We ran vdW-DF2 on the aniline/Cu(111) adsorption system with a clean substrate surface (coverage 1.14 × 10¹⁴ cm⁻², molecular state) and found that its shortest bond from adsorbate N to surface Cu is 2.40 angstrom.